We ran PBEsol on HSE06 geometries on Au on Si's site next to Bi on Si's site in diamond cubic Si [Fd-3m] (charge +1, spin 3/2, about C3v symmetry) (remark: the ground state is unsure; not a gapped ground state in this method) and found that its total spin-up minus spin-down population of the Au atoms is 0.37 electrons, its total spin-up minus spin-down population of the Bi atoms is 0.15 electrons and its total spin-up minus spin-down population of the Si atoms is 2.48 electrons.